According to r2SCAN, the (101) surface of Nb5Ir4Rh (space group P4/mmm) (11.2 Å film) has an average distance from each atom to its closest neighbor of 2.685 Å, a film thickness measured between the outermost atomic centers of 10.53 Å and a shortest interatomic distance of 2.608 Å. At the r2SCAN level, a NiAuSnSb(112̄0) slab (space group P3m1, #156) (6.2-Å-thick slab) shows an average distance from each atom to its closest neighbor of 2.565 Å, a film thickness measured between the outermost atomic centers of 4.394 Å and a shortest interatomic distance of 2.496 Å. According to HSE06, a Ga₃BN₃P(112̄0) slab (space group P3m1, #156) (4.8-Å-thick slab) has an average distance from each atom to its closest neighbor of 1.774 Å, a film thickness measured between the outermost atomic centers of 3.595 Å and a shortest interatomic distance of 1.396 Å. According to r2SCAN, a Ta₅Ru₆Ni(001) slab (space group Immm, #71) (6.4-Å-thick slab) has an average distance from each atom to its closest neighbor of 2.612 Å, a film thickness measured between the outermost atomic centers of 4.544 Å and a shortest interatomic distance of 2.588 Å.